Simulation summary

Compound; Space group; Theory; Spin-spiral energy gain over the lowest collinear state [meV per magnetic atom]; Spin rotation per unit length along the spiral propagation direction [° per nm]; Deviation from collinearity of the nearest mutually rotated spins in the spin spiral [deg]; Fractional lowering of the spin-twist energy by competing exchange [%]
Mo2O3; R-3c, #167; r2SCAN+U; 0.0; 0; 0.00; 0.00